First-principles data

elementary step BN(C(CH₃)(NCH₃))(CH₃)* → B* + Me-amd* over Rh(111), Me-amd: N,N'-dimethylacetamidinate
functional: rev-vdW-DF2
remark: not checked against measurements
ΔE_r (each adsorbed species calculated separately): 1.00 eV

Si (silicon), In_Si–Ga_Si complex, charge -1, spin 1/2, about C3v symmetry, nucleus: Si with 3 Si at 2.33 to 2.34 Å and 1 In at 2.52 Å, 4.2 Å from the atom with the most spin, mean of 3 alike
functional: PBEsol on HSE06 geometries
atomic spin population (Voronoi partitioning): 0.031 electrons

amorphous InGaO_x (In/Ga = 1/1), In atom (with a share of the trapped electrons; neighbours O at 2.08, 2.11 and 2.26 Å; nearest metal Ga at 2.65 Å; 3.22 Å from the defect) at interstitial H (charge -1; as a hydroxyl; nearest metals Ga at 2.5 Å, Ga at 2.5 Å, Ga at 2.5 Å, In at 2.5 Å and Ga at 3.1 Å)
functional: HSE06 on r2SCAN geometries
remark: such values missed their lab check, which had only other elements; a learned potential made the glass; metals trap two of the electrons, and in HSE06 such forms are almost never as stable as charge +1; includes a lasting rearrangement of the glass
C_Q(¹¹⁵In): -436 MHz
η_Q: 0.79

the gas-phase dissociative ionization e⁻ + WHF2 → WHF + F⁺ + 2 e⁻
functional: ωB97M-V//ωB97X-D3(BJ)
remark: not checked against measurements; a ground state's spin is unsure
thermochemical threshold E_th(0 K): 23.32 eV

CH2CHC adsorbed on Ru/Si-terminated CsCl-type RuSi(110)
functional: rev-vdW-DF2
sum of net atomic Bader charges over the adsorbate: -1.06 e
adsorption-induced work function shift Δφ for a surface area of 0.97 nm² per adsorbate: -0.44 eV
harmonic ν_max of the adsorbate: 3111 cm-1

bare (100) face of TiN, C atom (bonded to O and Mo; one of 5 alike) of intact adsorbed Mo(CO)6, at a coverage of 0.86/nm²
functional: r2SCAN ΔSCF on r2SCAN+rVV10 geometries
remark: not checked against measurements; a charge-transfer final state, so the main line may lie higher
C 1s core-level shift (work function of the adsorbate-free surface added) with respect to C bound to O and Mo in gaseous molybdenum hexacarbonyl: -4.13 eV
final-state (screening) part of the C 1s shift (relative to C bonded to O and Mo in gaseous hexacarbonylmolybdenum, after adding the adsorbate-free surface's work function): -2.97 eV

alpha-alumina, Mg_Al–F_O complex, ground-state configuration in each charge state
functional: DD-r2SCAN
remark: not checked against measurements
relaxation volume ΔV_rel of the +1 charge state, Fermi energy at the valence band edge: 5.9 Å3
relaxation volume ΔV_rel of the +1 charge state, Fermi energy at the conduction band edge: 14.0 Å3

zircon-type ZrSiO₄, Ir_Zr
functional: r2SCAN meta-GGA
remark: the spin is unsure
Ir site-projected magnetic moment inside the PAW augmentation sphere, defect charge 0: 0.66 μB